| compound | space group | system | theory | conduction band minimum below the vacuum level [eV] |
|---|---|---|---|---|
| trigonal ordered Ga0.5Al0.5Bi | P3m1, No. 156 | (11-20) surface plane, 11.2 Å thin film | DFT (PBEsol) | 3.96 |